Calculated properties

BiIn$_2$Zn (P4/mmm, No. 123) by r2SCAN+rVV10 → absorptive part of the interband relative permittivity at 3 eV 7.0, absorptive part of the interband relative permittivity at 5 eV 1.3
BaYS2 (R3m) by r2SCAN+rVV10 → absorptive part of the interband relative permittivity at 0.5 eV 0.44, absorptive part of the interband relative permittivity at 0.75 eV 13, absorptive part of the interband relative permittivity at 1 eV 11, absorptive part of the interband relative permittivity at 1.25 eV 6.3, absorptive part of the interband relative permittivity at 1.5 eV 3.7, absorptive part of the interband relative permittivity at 2 eV 1.4